{"formula": "CaMgAg2Au3", "sg": "C2", "xc": "PBEsol", "atomic volume [Å3/atom]": 19}
{"formula": "VO", "sg": "P4/nmm", "case": "(001) surface, 17.9 Å film", "xc": "PBEsol", "calculated electronic band gap [eV]": 0.0}
{"formula": "Hf2CrN3", "sg": "Immm, no. 71", "xc": "r²SCAN+rVV10", "net magnetic moment μ [Bohr magnetons per atom]": 0.4}
{"formula": "SnSi2Ge3", "sg": "P-4m2", "case": "neutral Si vacancy (site 1 of 2), 24-atom cell", "xc": "r2SCAN", "average outward movement of the atoms coordinating the defect site [Å]": -0.046, "maximum atomic displacement in the host lattice [Å]": 0.090}
{"formula": "Au2Al", "sg": "Pnma, no. 62", "case": "(001) slab, 4.4 Å film", "xc": "r2SCAN", "remark": "doubtful", "electronic DOS in a window of about ±0.2 eV centered on the Fermi energy [states/eV per atom]": 0.497}
{"formula": "HfV5", "sg": "P2/m, no. 10", "xc": "PBEsol", "atomic volume [Å3/atom]": 14}
{"formula": "TaNb2Si4Ge2", "sg": "P1", "xc": "r²SCAN+SOC", "calculated electronic band gap [eV]": 0.0}
{"formula": "NaGeBiTe3", "sg": "P3m1, no. 156", "xc": "OFR2", "remark": "doubtful: it includes the strain energy of another functional's geometry", "enthalpy of formation [eV/atom]": -0.4}
{"formula": "BaNiSe2O8", "sg": "R-3, no. 148", "xc": "HSE06", "calculated widest DOS gap near the Fermi level EF [eV]": 5.304, "calculated energy gap between occupied and unoccupied states [eV]": 5.304, "maximum atom-resolved spin moment [μB]": 1.781}
{"formula": "Cd4Zn2S3Se3", "sg": "Cm, no. 8", "case": "neutral S vacancy (next to 1 Cd and 3 Zn), 36-atom cell", "xc": "r2SCAN", "average outward movement of the atoms coordinating the defect site [Å]": 0.009, "maximum atomic displacement in the host lattice [Å]": 0.859}
{"formula": "GaAl3N3As", "sg": "P3m1", "case": "(11-20) surface, 8.2 Å film", "xc": "rev-vdW-DF2", "EA [eV]": 4.2}
{"formula": "TaPt2", "case": "(001)-oriented film, about 8 Å thick ({11-20} on the underlying hexagonal axes), with V for the outermost Ta", "xc": "r2SCAN", "work function [eV]": 4.4}
{"formula": "Y3Sc2InN6", "sg": "Cm, no. 8", "case": "O dopant on a N site (next to 2 In, 3 Sc and 1 Y), 1 in 12", "xc": "PBEsol", "substitution energy E_sub [eV]": -2.9}
{"formula": "In6AlSb7", "sg": "Cm, no. 8", "case": "Pb dopant on an In site (site 4 of 6), 1 in 18", "xc": "r2SCAN", "calculated energy gap between occupied and unoccupied states [eV]": 0.000}
{"formula": "DyAgCu4", "sg": "F-43m, no. 216", "case": "Fe dopant on a Cu site, 1 in 16", "xc": "PBEsol", "spin polarization near EF [%]": -63.35, "maximum atom-resolved spin moment [μB]": 4.753}
{"formula": "Cu3Sn2Bi", "sg": "P63/mmc", "case": "In substituting for Sn, 1 in 12", "xc": "PET-MAD-S 1.6 (machine-learned potential)", "substitution energy E_sub [eV]": -0.1}
{"formula": "Ti3Mn8Al", "sg": "P3m1", "case": "neutral Mn vacancy (site 1 of 4), 36-atom cell, from the pure elements", "xc": "r2SCAN", "remark": "doubtful: the cells may be in different spin or electronic states, so their differences needn't come from the stated change", "defect formation energy [eV]": 0.8}
{"formula": "BeZnTeS", "sg": "Cm, no. 8", "xc": "HSE06", "calculated electronic band gap [eV]": 2.4}
{"formula": "Hf2Se3Te", "sg": "P2/m", "case": "neutral Se vacancy (site 3 of 3), 24-atom cell, from the pure elements", "xc": "r²SCAN+D3(BJ)", "defect formation energy [eV]": 4.3}
{"formula": "ZrTi4NbN6", "sg": "P3m1", "case": "neutral N vacancy (site 3 of 6), 48-atom cell", "xc": "r2SCAN", "remark": "doubtful: the cells may differ in a second way, such as a distortion that only some of them made, so their differences needn't come from the stated change", "maximum atomic displacement in the host lattice [Å]": 0.125}
{"formula": "Ca5Pd2Ge", "sg": "Fmmm, no. 69", "case": "neutral Ca-on-Pd antisite (site 2 of 2), 32-atom cell, from the pure elements", "xc": "r²SCAN+SOC", "remark": "doubtful: it includes the strain energy of another functional's geometry", "defect formation energy [eV]": 3.6}
{"formula": "CoCu2Al", "case": "(11-20) film, about 8 Å thick", "xc": "r2SCAN", "remark": "doubtful", "work function [eV]": 4.4}
{"formula": "VTe2H", "sg": "R3m, no. 160", "case": "atomically thin sheet, 2 layers", "xc": "HSE06+D3", "electron effective mass [m₀]": 0.50}
{"formula": "YScGa2N4", "sg": "P2/m, no. 10", "case": "neutral Y vacancy, 32-atom cell", "xc": "LDA", "remark": "doubtful: the moment doesn't fit the electron count, so bands are partly filled on this k-mesh", "total spin magnetic moment of the cell [μB]": 2.558, "maximum atom-resolved spin moment [μB]": 0.218}
{"formula": "LaTa2Fe3", "sg": "P4/mmm, no. 123", "case": "(110) slab, 8.6 Å film", "xc": "r2SCAN", "slab thickness between the outermost nuclei [Å]": 8.009}
{"formula": "InAl3P2As2", "sg": "Amm2, no. 38", "case": "neutral As vacancy (next to 4 Al), 32-atom cell", "xc": "LDA", "remark": "doubtful: the moment doesn't fit the electron count, so bands are partly filled on this k-mesh", "total spin magnetic moment of the cell [μB]": 0.555, "maximum atom-resolved spin moment [μB]": 0.136}
{"formula": "YAuO2", "sg": "P6_3/mmc, no. 194", "xc": "r2SCAN", "a-axis lattice constant [Å]": 3.555, "unit cell dimension c [Å]": 12.07}
{"formula": "Tl2TiO3", "sg": "Pnma, no. 62", "case": "(100) slab, 18.9 Å film", "xc": "N12-SX", "remark": "doubtful: the cells may differ in a second way, such as a distortion that only some of them made, so their differences needn't come from the stated change", "calculated electronic band gap [eV]": 3.2}
{"formula": "La6Al7", "sg": "R-3m, no. 166", "xc": "PBEsol", "enthalpy of formation [eV/atom]": -0.4}
{"formula": "SrMg4Ag2", "sg": "P4_2/mnm, no. 136", "case": "(001) slab, 4.6 Å film", "xc": "r2SCAN", "mean NN distance [Å]": 2.829, "slab thickness between the outermost nuclei [Å]": 2.353, "shortest nearest-neighbor distance [Å]": 2.753}
{"formula": "In3Al3P5As", "sg": "P1, no. 1", "case": "neutral P vacancy (site 2 of 5), 24-atom cell", "xc": "r2SCAN", "average outward movement of the atoms coordinating the defect site [Å]": -0.126, "maximum atomic displacement in the host lattice [Å]": 0.662}
{"formula": "TiAl12", "sg": "Im-3, no. 204", "case": "(001) slab, 7.6 Å film", "xc": "PBEsol", "work function [eV]": 4.2}